a free-standing (010) film of 6 cation layers cut from polar orthorhombic (Pca21) ZrO2, polar axis c, 2×1 cell, bare, doped with 2 N for O and 1 O vacancy per 54 Å² cell, dopants in the middle layers; r2SCAN+rVV10 (remark: not checked against measurements; the k-mesh can miss a band edge); E_vac − E_VBM averaged over both surfaces 7.91 eV; electron affinity E_vac − E_C (avg. of both sides) 4.28 eV; theoretical energy band gap (counting any surface states) 3.6 eV